cuprite-type Ag2O
functional: SevenNet-l3i5 (machine-learned potential)
elastic constant C11: 70.72 GPa
elastic constant C12: 72.64 GPa
elastic constant C44: 1.12 GPa